DFT results

| Formula | Case | Method | Remark | Result |
|---|---|---|---|---|
| bare Si0.5Ge0.5(001)-2×1 surface, epitaxially strained to silicon (−2.0%) | reaction SiH3CH3(g) → SiH2CH3* + H* (dissociative adsorption) at the two atoms of one dimer (bare Si and bare Si), 2.36 nm² simulation cell | r2SCAN+rVV10 | one random arrangement of the alloy | product-state bond length of the newly formed Si–Si bond 2.34 angstrom; interatomic distance of the newly created H-Si bond in the reaction product 1.49 angstrom |
| Ga/F co-substituted polar orthorhombic Hf0.5Zr0.5O2, Ga at 3.12% of the cation sublattice and F at 1.56% of the anion sublattice | unstressed, a single quasi-random Zr16Hf15GaO63F supercell, uniform P reversal in which polar and spacer layers trade places | HSE06 on r2SCAN+rVV10 geometries | not checked against measurements; may be too low, as this method's own top may lie elsewhere; another path to the same state is lower | ferroelectric switching barrier 47.9 meV per formula unit |
| interstitial oxygen in low-density amorphous InGaZnO4 (5.53 g/cm³) | at a site where it rests at charge 0 as a peroxide ion, with O bonded to Zn at 2.06 Å, Ga at 2.23 Å, In at 2.43 Å, and O bonded to Zn at 2.03 Å, In at 2.19 Å | DD-PBE0 | a learned potential made the glass; not checked against measurements, and a related check on crystals missed; a single hole may be bound too weakly; one site in one model | effective Hubbard correlation energy U of the defect 0.11 eV |
| bare Mo(110) surface | MoCl5 adsorbed on a full inhibitor layer of acetylacetone (enol) (bound by Hacac → C5H7O2* + ½ H2; 3.3 per nm²), less one molecule per cell,, 1.54 nm² supercell, gas pressure 10 Pa | transition-state theory on r2SCAN+rVV10 | not checked against measurements; with estimated vibrations | base-10 logarithm of the equilibrium fractional coverage of the intact adsorbate at 400 °C, without reactions 0.0 |